DFT results

r2SCAN gives PbCu6 in R-3m a density of states within about 0.2 eV of the Fermi level of 0.293 states/eV per atom.
PBEsol predicts that Mn2FePb3 in Cmmm (on the lattice of Mn2FeSn3) has a density of states within about 0.2 eV of the Fermi level of 0.532 states/eV per atom, a spin polarisation near the Fermi level of -25.28 %, a largest spin moment on one atom of 2.247 μB and an orbital moment of the most magnetic element of 0.058 μB.